First-principles data

According to r²SCAN+U, Fe2Sc3F15 (#123) has a density of 2.83 g/cm³ and an energy above competing phases of 16 meV/atom.

According to DFT-r2SCAN, HfRuP (P-62m) has a density of 11.55 g/cm³, a cohesive energy of 6.49 eV/atom and a states at Fermi level of 0.699 per eV per atom.

According to DFT-r2SCAN, LaMnSiH (P4/nmm) has a density of 5.36 g/cm³, an energy above competing phases of -36 meV/atom, a cohesive energy of 4.25 eV/atom and a states at Fermi level of 0.02 per eV per atom.

According to DFT-r2SCAN, Sr2Mn3FeAs4 (#8) has a density of 5.09 g/cm³, an energy above competing phases of 40 meV/atom and a cohesive energy of 3.76 eV/atom.

According to DFT-r2SCAN, AlV2O4 (#227) has a density of 4.57 g/cm³, an energy above competing phases of -53 meV/atom, a cohesive energy of 6.30 eV/atom and a states at Fermi level of 0.16 per eV per atom.

According to DFT-r2SCAN, Sc2Ni6B (#225) has a density of 7.10 g/cm³, an energy above competing phases of -16 meV/atom, a cohesive energy of 5.17 eV/atom and a states at Fermi level of 0.53 per eV per atom.

According to r²SCAN+rVV10, MnSbO (#129) has a density of 5.50 g/cm³, an energy above competing phases of 136 meV/atom, a cohesive energy of 4.18 eV/atom and a states at Fermi level of 0.26 per eV per atom.

According to DFT-r2SCAN, ordered Hf0.5Ti0.5OsP (#189) has a density of 12.83 g/cm³, an energy above competing phases of 22 meV/atom, a cohesive energy of 6.60 eV/atom and a states at Fermi level of 0.66 per eV per atom.